Calculated properties

## amorphous HfO2 with 6.7 F per nm², Al atom (bonded to 3 C, and to O of the surface) of intact adsorbed AlMe3, coverage 0.84 per nm²
r2SCAN+rVV10 results
remark: one small patch, and a learned potential made the glass; the surface is metastable, as it has a lower form
shortest bond length Al-C: 1.94 Å
longest bond length Al-C: 2.05 Å
bond length Al-O (to the surface): 1.89 Å
height above the adsorbate-free surface's top heavy atom: -1.2 Å

## P21/c monoclinic phase of HfO₂ with Mg dopants on 6.25% of cation sites and Nb co-dopants on 12.5%, zero external stress, random alloy modelled by one Hf₂₆Nb₄Mg₂O₆₄ SQS
HSE06 results
remark: not checked against measurements
shortest edge of the pseudocubic cell: 5.097 Å
middle edge of the pseudocubic cell: 5.151 Å
longest edge of the pseudocubic cell: 5.280 Å

## amorphous Al2O3 on amorphous SiO2, O atom (bonded to 2 Si at 1.61 to 1.63 Å with an angle of 151°; 3.6 Å from the defect's centre; 5.4 Å into the amorphous SiO2 from the interface) at interstitial H (charge +1; 3.3 Å into the amorphous SiO2 from the interface) in a stack
r2SCAN ΔSCF on HSE06 geometries results
remark: atoms' shifts narrowly missed their lab check; one small model of the interface
core-level O 1s binding-energy shift (relative to the same atom without the defect): 0.78 eV

## amorphous indium gallium zinc oxide with an atomic ratio of In:Ga:Zn = 10:1:1, H atom (neighbours In at 1.78 Å (which has 5 O); nearest O at 2.63 and 2.71 Å) at an O vacancy holding one H (charge -1; as H on metal; the missing O was bonded to 4 In; nearest metals In at 1.7 Å, In at 1.9 Å, In at 2.6 Å, In at 2.6 Å and In at 4.0 Å)
r²SCAN results
remark: such values missed their lab check, which had only other elements; a learned potential made the glass; it may ionize in a larger cell; metals trap two of the electrons, and in HSE06 such forms are almost never as stable as charge +1
quadrupole coupling C_Q of ²H: 0.050 MHz
field-gradient asymmetry η: 0.09